Calculated properties

r2SCAN gives the (10-10) surface of KYTe2 (space group R-3m) (10.2 Å film) a mean distance to the nearest neighbour of 3.079 Å, a distance between the film's outermost nuclei of 11.49 Å and a shortest distance between two atoms of 2.847 Å. HSE06 predicts that the (11-20) face of rhombohedral K4CdBi2 (space group R-3m, no. 166) (d_slab = 15.2 Å) has a mean distance to the nearest neighbour of 3.211 Å, a distance between the film's outermost nuclei of 12.35 Å and a shortest distance between two atoms of 2.739 Å. HSE06 predicts that the (11-20) face of trigonal Sr2TeBr2 (space group P-3m1, no. 164) (d_slab = 7.1 Å) has a mean distance to the nearest neighbour of 3.022 Å, a distance between the film's outermost nuclei of 4.883 Å and a shortest distance between two atoms of 2.932 Å. r2SCAN predicts that the (100) surface of W3Si4 (space group I4/mmm) (6.3 Å film) has a mean distance to the nearest neighbour of 2.529 Å, a distance between the film's outermost nuclei of 4.867 Å and a shortest distance between two atoms of 2.479 Å. r2SCAN predicts that the (010) face of monoclinic Sr2Pd2Ga (space group C2/c, no. 15) (d_slab = 11.9 Å) has a mean distance to the nearest neighbour of 2.755 Å, a distance between the film's outermost nuclei of 10.79 Å and a shortest distance between two atoms of 2.454 Å. r2SCAN gives the (001) face of orthorhombic SrMg2Pt (space group Cmcm, no. 63) (d_slab = 16.2 Å) a mean distance to the nearest neighbour of 2.830 Å, a distance between the film's outermost nuclei of 15.06 Å and a shortest distance between two atoms of 2.686 Å. r2SCAN predicts that the (10-10) face of hexagonal Ca6PdBi2 (space group P-62m, no. 189) (d_slab = 7.2 Å) has a mean distance to the nearest neighbour of 3.116 Å, a distance between the film's outermost nuclei of 5.725 Å and a shortest distance between two atoms of 2.999 Å. HSE06 predicts that the (100) surface of CaTaNO2 (space group I4/mcm) (10.9 Å film) has a mean distance to the nearest neighbour of 2.030 Å, a distance between the film's outermost nuclei of 9.989 Å and a shortest distance between two atoms of 1.839 Å. r2SCAN predicts that the (001) face of cubic vanadium (V) (space group Pm-3n, no. 223) (d_slab = 11.2 Å) has a mean distance to the nearest neighbour of 2.408 Å, a distance between the film's outermost nuclei of 9.720 Å and a shortest distance between two atoms of 2.220 Å. r2SCAN predicts that the (100) face of orthorhombic Si2CSn (space group Fmm2, no. 42) (d_slab = 5.5 Å) has a mean distance to the nearest neighbour of 1.941 Å, a distance between the film's outermost nuclei of 4.408 Å and a shortest distance between two atoms of 1.788 Å. HSE06 predicts that the (001) surface of CsAuTeSe2 (space group C2/c) (3.6 Å film) has a mean distance to the nearest neighbour of 2.703 Å, a distance between the film's outermost nuclei of 2.795 Å and a shortest distance between two atoms of 2.411 Å. r2SCAN gives the (10-10) surface of ZrPdSi (space group P-62m) (22.8 Å film) a mean distance to the nearest neighbour of 2.585 Å, a distance between the film's outermost nuclei of 21.87 Å and a shortest distance between two atoms of 2.471 Å. HSE06 predicts that the (010) face of orthorhombic Y3Sc2InN6 (space group Cmmm, no. 65) (d_slab = 14.2 Å) has a mean distance to the nearest neighbour of 2.269 Å, a distance between the film's outermost nuclei of 11.96 Å and a shortest distance between two atoms of 2.162 Å. r2SCAN gives the (100) face of tetragonal CaAuZn3 (space group I4mm, no. 107) (d_slab = 4.1 Å) a mean distance to the nearest neighbour of 2.621 Å, a distance between the film's outermost nuclei of 2.853 Å and a shortest distance between two atoms of 2.530 Å. r2SCAN gives the (110) face of cubic TaNi2Ga (space group Fm-3m, no. 225) (d_slab = 4.2 Å) a mean distance to the nearest neighbour of 2.432 Å, a distance between the film's outermost nuclei of 2.197 Å and a shortest distance between two atoms of 2.415 Å. r2SCAN predicts that the (101) face of tetragonal CaCoSb2 (space group P4/nmm, no. 129) (d_slab = 7.8 Å) has a mean distance to the nearest neighbour of 2.742 Å, a distance between the film's outermost nuclei of 6.717 Å and a shortest distance between two atoms of 2.475 Å. r2SCAN gives the (100) surface of CaZnGa3 (space group I-4m2) (4.2 Å film) a mean distance to the nearest neighbour of 2.662 Å, a distance between the film's outermost nuclei of 2.642 Å and a shortest distance between two atoms of 2.539 Å. r2SCAN gives the (110) surface of Pd8AgGa2 (space group C2/m) (3.8 Å film) a mean distance to the nearest neighbour of 2.488 Å, a distance between the film's outermost nuclei of 2.677 Å and a shortest distance between two atoms of 2.423 Å. r2SCAN predicts that the (10-10) face of hexagonal YCu3Ga2 (space group P63/mmc, no. 194) (d_slab = 7.1 Å) has a mean distance to the nearest neighbour of 2.497 Å, a distance between the film's outermost nuclei of 6.192 Å and a shortest distance between two atoms of 2.317 Å. r2SCAN predicts that the (11-20) face of hexagonal LaRhGa (space group P63/mmc, no. 194) (d_slab = 6.5 Å) (remark: doubtful: the cell's symmetry or starting geometry may have kept it from a lower structure) has a mean distance to the nearest neighbour of 2.681 Å, a distance between the film's outermost nuclei of 4.441 Å and a shortest distance between two atoms of 2.376 Å. r2SCAN predicts that the (11-20) face of rhombohedral In3Te (space group R-3m, no. 166) (d_slab = 4.1 Å) has a mean distance to the nearest neighbour of 2.940 Å, a distance between the film's outermost nuclei of 2.790 Å and a shortest distance between two atoms of 2.932 Å. r2SCAN predicts that the (100) face of tetragonal Pd4Au4Ag (space group I4/mmm, no. 139) (d_slab = 16.9 Å) has a mean distance to the nearest neighbour of 2.782 Å, a distance between the film's outermost nuclei of 15.49 Å and a shortest distance between two atoms of 2.679 Å. r2SCAN predicts that the (110) surface of Ru4Ir5 (space group I4/mmm) (11.4 Å film) has a mean distance to the nearest neighbour of 2.612 Å, a distance between the film's outermost nuclei of 9.405 Å and a shortest distance between two atoms of 2.588 Å. r2SCAN gives the (110) face of cubic AgCd (space group Pm-3m, no. 221) (d_slab = 7.0 Å) a mean distance to the nearest neighbour of 2.898 Å, a distance between the film's outermost nuclei of 5.066 Å and a shortest distance between two atoms of 2.891 Å. r2SCAN predicts that the (100) face of tetragonal InBi3Te4 (space group I4/mmm, no. 139) (d_slab = 6.4 Å) has a mean distance to the nearest neighbour of 3.017 Å, a distance between the film's outermost nuclei of 3.550 Å and a shortest distance between two atoms of 2.937 Å. r2SCAN predicts that the (001) face of orthorhombic Au3Cu2 (space group Immm, no. 71) (d_slab = 15.0 Å) has a mean distance to the nearest neighbour of 2.664 Å, a distance between the film's outermost nuclei of 13.53 Å and a shortest distance between two atoms of 2.646 Å. r2SCAN predicts that the (100) face of monoclinic ZrTi4Ir (space group C2/m, no. 12) (d_slab = 16.1 Å) has a mean distance to the nearest neighbour of 2.561 Å, a distance between the film's outermost nuclei of 15.07 Å and a shortest distance between two atoms of 2.113 Å. r2SCAN gives the (110) face of tetragonal HfCu2 (space group I4/mmm, no. 139) (d_slab = 11.5 Å) a mean distance to the nearest neighbour of 2.615 Å, a distance between the film's outermost nuclei of 9.327 Å and a shortest distance between two atoms of 2.572 Å. r2SCAN gives the (001) face of monoclinic Pd6CuGa5 (space group P2/m, no. 10) (d_slab = 12.3 Å) a mean distance to the nearest neighbour of 2.580 Å, a distance between the film's outermost nuclei of 10.84 Å and a shortest distance between two atoms of 2.543 Å. PBEsol predicts that the (100) face of tetragonal PdNiAu6 (space group I4/mmm, no. 139) (d_slab = 8.1 Å) has a mean distance to the nearest neighbour of 2.711 Å, a distance between the film's outermost nuclei of 6.090 Å and a shortest distance between two atoms of 2.579 Å. r2SCAN predicts that the (001) face of tetragonal SrCo4Ge6 (space group I-42m, no. 121) (d_slab = 4.3 Å) has a mean distance to the nearest neighbour of 2.439 Å, a distance between the film's outermost nuclei of 3.684 Å and a shortest distance between two atoms of 2.378 Å. PBEsol gives the (11-20) face of rhombohedral Co4NiAl3 (space group R3m, no. 160) (d_slab = 6.5 Å) a mean distance to the nearest neighbour of 2.354 Å, a distance between the film's outermost nuclei of 5.859 Å and a shortest distance between two atoms of 2.284 Å.